Computed values

According to r²SCAN+rVV10, from the optical spectrum, the Ir-Pt-Be compound Ir4PtBe7 [P4/mmm] (wavelength: 633, thickness: 10) has a plasma energy of the free electrons of 6.48 eV.

At the PBE level, LiBeB2N3 [Cm] shows a formation energy of -1.1 eV/atom.

According to r2SCAN, lithium boride (Li5B4) [P-3m1] has a density of 1.13 g/cm³, an energy above competing phases of 56 meV/atom, a cohesive energy of 3.79 eV/atom and a states at Fermi level of 0.21 per eV per atom.

According to r²SCAN+rVV10, lanthanum hydride (La2H5) [R-3m] (wavelength: 633, thickness: 10) has a chroma C* of 4, a share of sunlight that a flat surface absorbs of 71 %, a transmittance of daylight through a film 10 nm thick of 61 %, a width of the hyperbolic range of photon energy of 0.17 eV and a contrast of the reflectance between polarisations at 633 nm of 0 points.

According to HSE06, GeIBr [Pnma] has a computed band gap of 2.7 eV.

According to r2SCAN, SrGa2SbH2 [P1] (no spin) has a density of 4.65 g/cm³ and a cohesive energy of 2.89 eV/atom.

According to r2SCAN, thallous arsenate [P63] has a density-of-states mass of the electrons of 0.41 mₑ, an electron mass in the lightest direction of 0.38 mₑ, an electron mass in the heaviest direction of 0.49 mₑ, an electrons' distance to the next band at their edge of 0.94 eV, a density-of-states mass of the holes of 4.98 mₑ and a hole mass in the lightest direction of 1.25 mₑ.

At the r²SCAN+rVV10 level, Li2BiCuCl6 [R3] shows a largest coupling of a longitudinal thickness vibration of 1.0 %, a largest longitudinal piezoelectric strain coefficient of 4.8 pC/N, a largest longitudinal piezoelectric stress coefficient of 0.17 C/m², a largest longitudinal piezoelectric voltage coefficient of 50.0 mV m/N, a hydrostatic piezoelectric coefficient of 6.2 pC/N and a largest piezoelectric shear coefficient of 9.4 pC/N.

At the r²SCAN+rVV10 level, Cs2AgPS4 [C2] shows a volume of 30 Å³/atom.

According to r2SCAN, Mg3TiN3F [R3m] has a bulk modulus of 147 GPa.

At the r2SCAN level, palladium cadmium selenide (Pd5CdSe) [P4/mmm] shows a share of sunlight that a flat surface absorbs of 36 %, a plasmonic quality −ε1/ε2 at 633 nm of 0.39, a reflectance at 633 nm of 62 %, a transmittance of daylight through a film 10 nm thick of 24 %, a contrast of the reflectance between polarisations at 633 nm of 0 points and a mean ε2 of the transitions between bands from 800 to 2500 nm of 49.2.

At the HSE06 level, ordered Ga0.5Al0.5PN2 [P1] shows a computed least direct gap of 3.82 eV, a density of 3.40 g/cm³ and an energy above competing phases of 105 meV/atom.

According to r2SCAN, the Nb-Re-Co compound Nb3ReCo2 [P4/mmm] has a volume of 15 Å³/atom.

According to r²SCAN+rVV10, Rb2MgSiSe4 [C2] has a formation energy of -1.2 eV/atom.

According to PBE, technetium rhodium silicide (TcRhSi2) [P21] has a formation energy of -0.6 eV/atom.

At the r²SCAN, harmonic level, the Co-Ni-Be compound Co2NiBe3 [Cmcm] (element: Ni) shows a lowest optical phonon at Γ (negative if imaginary) by r2SCAN of 152 cm⁻¹, a highest phonon at Γ without the LO shift by r2SCAN of 536 cm⁻¹, a lowest phonon among the waves that double the cell (negative if imaginary) by r2SCAN of 108 cm⁻¹, a most imaginary phonon (negative, or 0 if there is none) by r2SCAN of 0 cm⁻¹, a top of the phonon spectrum by r2SCAN of 542 cm⁻¹ and a mean phonon frequency by r2SCAN of 369 cm⁻¹.

According to r2SCAN, lithium technetium oxide (Li4TcO5) [I4/m] has a formation energy of -2.0 eV/atom.

At the r2SCAN level, the (310) surface of HoTiTaO6 [Pna21] shows a surface energy of 1.2 J/m2.

At the HSE06+D3 level, GaAlSnSb2 [Pnma] shows a volume of 29 Å³/atom.

At the r2SCAN level, K4Ge2SiTe6 [P1] shows an electronic permittivity by r2SCAN of 6.60.

According to r²SCAN+rVV10, Mn3GeTe4 [R-3m] has a density of 6.29 g/cm³, an energy above competing phases of 30 meV/atom and a cohesive energy of 3.46 eV/atom.

According to r²SCAN+rVV10, NaAlPo2 [I4/mcm] has a formation energy of -0.6 eV/atom.

According to r²SCAN+rVV10, the Li-Hg compound LiHg3 [P63/mmc] has a density of 12.30 g/cm³, an energy above competing phases of 1 meV/atom, a cohesive energy of 1.18 eV/atom and a states at Fermi level of 0.27 per eV per atom.

At the r2SCAN level, strontium lead sulfide (Sr3PbS4) [P4/mmm] shows a magnetic moment of 0.0 μB/atom.